First-principles data

Formula; Space group; Theory; Remark; Enthalpy of mixing ΔH_mix from the P4/mmm end members MgHf2In3 and MgZr2In3 [meV per atom]
Mg2HfZr3In6; I4mm; PBEsol; doubtful: the cell and its end members may not have kept one structure; -0.018